Simulation summary

compound  symmetry  method  result
La5AlTe4  I4/m  r2SCAN+rVV10  second-order elastic constant C16 22.7 GPa
monoclinic PdSiSeS₂  C2/m  r2SCAN+rVV10  second-order elastic constant C46 2.0 GPa
T′-Sm2CuO4  I4/mmm  r2SCAN  second-order elastic constant C11 287 GPa; second-order elastic constant C12 168 GPa; second-order elastic constant C13 67.9 GPa; second-order elastic constant C33 254 GPa; second-order elastic constant C44 41.5 GPa; second-order elastic constant C66 138 GPa
monoclinic La₃Pd₂Sn₄ intermetallic  C2/m  r2SCAN  second-order elastic constant C11 100 GPa; second-order elastic constant C12 72.3 GPa; second-order elastic constant C13 40.6 GPa; second-order elastic constant C22 127 GPa; second-order elastic constant C23 39.7 GPa; second-order elastic constant C33 138 GPa
monoclinic La₂Pd₂Au₃ intermetallic  C2/m  r2SCAN  second-order elastic constant C11 142 GPa; second-order elastic constant C12 83.2 GPa; second-order elastic constant C13 76.7 GPa; second-order elastic constant C22 137 GPa; second-order elastic constant C23 99.2 GPa; second-order elastic constant C33 121 GPa
tetragonal strontium silver sulfide SrAg₂S₂  I4₁/amd  r2SCAN  second-order elastic constant C11 67.3 GPa; second-order elastic constant C12 15.8 GPa; second-order elastic constant C13 32.3 GPa; second-order elastic constant C33 120 GPa; second-order elastic constant C44 13.1 GPa; second-order elastic constant C66 11.6 GPa
monoclinic magnesium manganese chromium sulfide MgMnCrS₄  C2/c  r2SCAN  second-order elastic constant C11 97.6 GPa; second-order elastic constant C12 71.5 GPa; second-order elastic constant C13 63.1 GPa; second-order elastic constant C22 105 GPa; second-order elastic constant C23 71.1 GPa; second-order elastic constant C33 104 GPa
YTiTaIr2  I-4m2  r2SCAN  second-order elastic constant C11 247 GPa; second-order elastic constant C12 126 GPa; second-order elastic constant C13 137 GPa; second-order elastic constant C33 247 GPa; second-order elastic constant C44 45.1 GPa; second-order elastic constant C66 66.4 GPa